Simulation summary

BaTiO3 crystallized in a perovskite lattice, (001) film at +1% biaxial strain, space group Amm2
functional: PBEsol
remark: not checked against measurements
strain energy relative to the stress-free cell: 3.9 meV per formula unit
mean in-plane stress (positive if tensile): 1.0 GPa

8-formula-unit anatase TiO2 cell containing 2 Al_Ti and 1 oxygen vacancy (V_O), lowest arrangement found, (001) film at +2% biaxial strain, space group P-1
functional: LDA
remark: not checked against measurements
strain energy relative to the stress-free cell: 13.0 meV per formula unit
mean in-plane stress (positive if tensile): 2.8 GPa